| Compound | Symmetry | System | Theory | Theoretical bandgap energy [eV] | experiment |
|---|---|---|---|---|---|
| Pb6C5Ge | P3m1 | under 4.5 GPa pressure | DFT (PBEsol) | 0.00 | - |
| Hf5P5O2 | C2/m | - | AM05 | 0.00 | - |
| YTi3N4 | Pm-3m | - | DFT (PBEsol) | 0.00 | - |
| GeSiC2 | P3m1 | +2% (0001) biaxial strain, out-of-plane dimension fixed | HSE06 hybrid DFT | 2.73 | - |
| ScGa2AlO6 | R3 | (0001) in-plane biaxial strain of -3% | DFT (PBE) | 4.00 | - |
| Al2ScN3 | P3m1 | - | r2SCAN meta-GGA | 3.34 | - |
| SnSi5C6 | C2 | (100) in-plane biaxial strain of +1.6% | HSE06@PBE | 2.31 | - |
| Ba2TiSnO6 | Amm2 | - | HSE06 hybrid DFT | 3.82 | - |
| diniobium pentoxide | Pmmn | - | HSEsol | 3.68 | Nb2O5 (U3O8 type): band gap = 3.3 eV |
| AgCuAl | P3m1 | under 9 GPa pressure | MS2 | 0.00 | - |
| gallium monophosphide | - | (110) in-plane biaxial strain of -2% | PBEsol0 | 2.46 | unstrained GaP (cubic, F-43m): band gap = 2.26 eV (300 K) |
| MgCdSn2O6 | R3 | +1% uniaxial strain along [1-100] | PBEsol+D3(BJ) | 1.60 | - |
| K2TaNbO6 | P4/mmm | - | DFT (PBEsol) | 1.58 | KTa0.5Nb0.5O3 (alloy): band gap = 3.6 eV |
| Sr2PbZrO6 | P4/mmm | - | HSE06@PBE | 1.94 | - |
| NbCrCN | P3m1 | (11-20) in-plane biaxial strain of +1% | r2SCAN meta-GGA | 0.00 | - |
| macedonite (lead(II) titanate) | - | (001) in-plane biaxial strain of -2% | DFT (PBEsol) | 1.70 | - |
| Al4P3As | Cm | - | r2SCAN meta-GGA | 1.81 | - |
| Ti3V2Si3 | P63/mcm | (10-10) in-plane biaxial strain of -3% | r2SCAN meta-GGA | 0.00 | - |
| NaLaTi2O6 | I-42m | +2.4% biaxial strain in the (001) plane, other dimensions held | MS2 | 2.28 | - |
| In2GeSiO7 | Cm | (010) in-plane biaxial strain of -2.4% | PBE0@PBE | 4.82 | - |
| ScTaC2 | R-3m | (0001) in-plane biaxial strain of -0.8% | r2SCAN meta-GGA | 0.00 | - |
| InGa3P4 | R3m | +2.4% biaxial strain in the (11-20) plane | DFT (PBE) | 0.66 | - |
| 2H-copper aluminum dioxide | P63/mmc | - | HSE06 hybrid DFT | 3.73 | - |
| SiH | P-3m1 | -3% (0001) biaxial strain, out-of-plane dimension fixed | GW (G0W0@PBE) | 2.95 | - |